Computed values

When the Pt2Mo (001) surface (Immm, orthorhombic) (4.2 Å slab) is calculated with MEAM (force field), the surface energy is 2.89 J/m².
When the (001) facet of niningerite (MgS) (15.7 Å slab) is calculated with PET-OMAD-S (machine-learned potential), the surface energy is 0.45 J/m².
We ran DFT-PBEsol on the (100) surface of monoclinic AlNbO4 (C2/m) (11.6 Å film) and found that its surface energy is 1.44 J/m².
When the CuPt-ordered GaP0.5As0.5 (11-20) surface (R3m, rhombohedral) (4.0 Å slab) is calculated with PET-OMat-S (machine-learned potential), the surface energy is 0.49 J/m².
When the In3Lu (111) surface (Pm-3m, cubic) (7.8 Å slab) is calculated with DFT-PBE (remark: doubtful: it includes the strain energy of another functional's geometry), the surface energy is 0.64 J/m².
We ran PET-OMat-S (machine-learned potential) on the NaSbSSe (11-20) surface (R3m, rhombohedral) (6.1 Å slab) and found that its surface energy is 0.39 J/m².
When the ordered CdS0.5Se0.5 (11-20) surface (P3m1, trigonal) (4.2 Å slab) is calculated with PET-MAD-S 1.6 (machine-learned potential), the surface energy is 0.32 J/m².
When the (11-20) surface of wurtzite InN (P63mc) (10.7 Å film) is calculated with DFT-PBE, the surface energy is 1.25 J/m².
When the Cd3SeS2 (100) surface (Imm2, orthorhombic) (10.4 Å slab) is calculated with Stillinger-Weber (force field), the surface energy is 0.87 J/m².
We ran RPBE on the L1₀-ordered AuAg (110) surface (10.3 Å slab) and found that its surface energy is 0.87 J/m².
When the (110) surface of SnSiC2 (I-42d) (6.7 Å film) is calculated with rev-vdW-DF2 (remark: doubtful: it includes the strain energy of another functional's geometry), the surface energy is 2.51 J/m².
When the AuPd (11-20) surface (R-3m, rhombohedral) (8.4 Å slab) is calculated with EAM (force field), the surface energy is 1.43 J/m².
When the Ti2ZrN2O (110) surface (I4mm, tetragonal) (4.4 Å slab) is calculated with DFT-r2SCAN, the surface energy is 1.27 J/m².
We ran DFT-PBE on the (110) surface of Li3Sb (Fm-3m) (4.6 Å film) and found that its surface energy is 0.50 J/m².
When the (100) surface of MgTa2O6 (P42/mnm) (4.7 Å film) is calculated with DFT-PBEsol, the surface energy is 1.17 J/m².
We ran DFT-PBEsol on the B11 AgZr (100) surface (6.9 Å slab) and found that its surface energy is 1.85 J/m².
When the (110) surface of Fe5Co4Ni (P4/mmm) (4.0 Å film) is calculated with DFT-r2SCAN (remark: doubtful: it includes the strain energy of another functional's geometry), the surface energy is 2.45 J/m².
We ran DFT-PBEsol on the Al3AuLa (100) surface (I4mm, tetragonal) (4.4 Å slab) and found that its surface energy is 1.37 J/m².
We ran DFT-r2SCAN on the Al5Ni2PtRu2 (110) surface (P4/mmm, tetragonal) (6.4 Å slab) and found that its surface energy is 1.82 J/m².
When the TiNi (010) surface (P21/m, monoclinic) (8.0 Å slab) is calculated with PET-OMat-S (machine-learned potential), the surface energy is 2.05 J/m².
When the (11-20) surface of rhombohedral BiAlO3 (R3c) (10.7 Å film) is calculated with DFT-r2SCAN (remark: doubtful: it includes the strain energy of another functional's geometry), the surface energy is 1.42 J/m².
We ran EAM (force field) on the AlNi (10-10) surface (R-3m, rhombohedral) (3.9 Å slab) and found that its surface energy is 1.85 J/m².
We ran revPBE on the (11-20) surface of delafossite CuInO2 (R-3m) (6.6 Å film) (remark: doubtful: it includes the strain energy of another functional's geometry) and found that its surface energy is 0.80 J/m².
When the (11-20) surface of Li4CdP2 (R-3m) (10.9 Å film) is calculated with DFT-r2SCAN (remark: doubtful: it includes the strain energy of another functional's geometry), the surface energy is 0.56 J/m².